First-principles data

When the reaction 5 PtSi(s) + Pt(PF3)4(g) → 2 Pt2Si(s) + 2 PtP2(s) + 3 SiF4(g) is calculated with optB88-vdW//rev-vdW-DF2 (remark: this method missed its lab check, putting depositions too far uphill), the electronic energy change of the reaction, ΔE is -10.70 eV, the Gibbs free energy change at 200 °C for gaseous reactants and products each at 1 bar is -11.71 eV, the Gibbs free energy change at 300 °C for gaseous reactants and products each at 1 bar is -11.89 eV and the Gibbs free energy change at 400 °C for gaseous reactants and products each at 1 bar is -12.07 eV.
We ran r2SCAN+rVV10//rev-vdW-DF2 on the surface reaction CCO_ads → C2_ads + O_ads on single-crystal Ru(0001) (remark: the same calculation in rev-vdW-DF2 missed its lab check) and found that its energy barrier for the surface reaction from the adsorbed initial state is 1.96 eV.
We ran HSE06 on an oxygen substitutional on selenium in cristobalite-like GeSe2 (I-42d) and found that its nearest-neighbour O–Ge distance, charge state 0 is 1.79 angstrom, its distance of the O atom from the lattice site, charge 0 is 0.75 angstrom, its nearest-neighbour O–Ge distance, charge state -2 is 1.79 angstrom and its distance of the O atom from the lattice site, charge -2 is 0.72 angstrom.
When the reaction H* + H* → H2(g) (recombinative desorption) at two neighbouring atoms of a step's edge (Si-H and Si-H) on H-saturated 4H-SiC(000-1) with single-bilayer steps (2.62 nm² surface cell) is calculated with RPBE//r2SCAN+rVV10 (remark: not checked against measurements), the pre-desorption reaction energy (to adsorbed products) is 2.82 eV.
We ran r2SCAN+rVV10 on wurtzite AlN with 33.3% Lu on the cation sublattice (cell relaxed to zero stress, single Al32Lu16N48 SQS, all units switched together via the layered hexagonal phase) (remark: this method missed its lab check; real films switch at far lower fields) and found that its theoretical intrinsic coercivity from the steepest slope of the polarization-reversal path, forward is 19.4 MV/cm and its Ec,int from the path's maximum slope, backward direction is 19.4 MV/cm.
When tricarbonyl(trimethylenemethane)ruthenium adsorbed on a full inhibitor layer of trimethoxy(propyl)silane (bound by Si(nPr)(OMe)3 → SiC5H13O2* + CH3O*; 1.3 per nm²), less one molecule per cell, on bare C54 TiSi2(001) surface (1.57 nm² supercell) is calculated with r2SCAN+rVV10 (remark: not checked against measurements; the slab has a lower form), the non-dissociative adsorption energy (negative if bound) is -3.27 eV.
We ran transition-state theory on optB88-vdW//r2SCAN+rVV10 on the reaction O-H* + HfCp(NMe2)3 → O-Hf(C5H5)(NMe2)2* + HNMe2 (HfCp(NMe2)3 = (cyclopentadienyl)tris(dimethylamido)hafnium) at a full inhibitor layer of butylphosphonic acid (bound by BuPO3H2 + OH* → PC4H10O3* + H2O; 3.4 per nm²) on non-crystalline SiO2 with 4.1 surface OH groups per square nanometer (in-plane cell area 1.45 nm², pressure of the gas 10 Pa) (remark: not checked against measurements; from a constrained structure, not a true saddle; one patch of a glass that a learned potential made; the separated products may be too high; the slab has a lower form; the true top may be higher; with estimated vibrations) and found that its log10(r_net / s⁻¹) per site at 150 °C, competing reactions neglected is -23.0, its log10(r_net / s⁻¹) per site at 250 °C, competing reactions neglected is -19.6 and its log10(r_net / s⁻¹) per site at 350 °C, competing reactions neglected is -17.3.
We ran RPBE at r2SCAN's lattice on a fluorine substitutional on oxygen in Si2N2O (Cmc21) (charge +1, Cs symmetry, atom: the defect's F, with 2 Si as neighbours) and found that its highest single-atom vibrational wavenumber with all other atoms frozen is 444 cm^-1.